formula  symmetry  case  theory  remark  result
ScAu8Ag2  C2/m  (100) surface, 14.3 Å film  PET-MAD-S 1.6 (machine-learned potential)  -  γ_surf 1.0 J/m²
Ag6SiSO8  I41/amd  Se substituting for Ag (5-fold site), 1 in 12  HSE06  doubtful  calculated largest eigenvalue gap in the neighborhood of the Fermi level 1.070 eV
MnCo5  #123  (110) face, 3.4 Å thick layer  HSE03  -  near-Fermi-level density of states (DOS, window half-width ≈ 0.2 eV) 0.215 states/eV per atom; spin polarization near the Fermi level 5.05 %; largest on-site spin moment 4.039 μ_B
ordered Cd0.625Zn0.375Se  #156  Cd_Zn^{0} center (site 3 of 3), relative to the pure elements, supercell of 48 atoms  PBEsol  -  formation enthalpy 0.0 eV